Computed values

formula	symmetry	method	lattice parameter along the a axis [angstrom]	length of lattice vector c [angstrom]
Ca2CuZn4Ge3	P-4m2	DFT-r2SCAN	4.115	10.76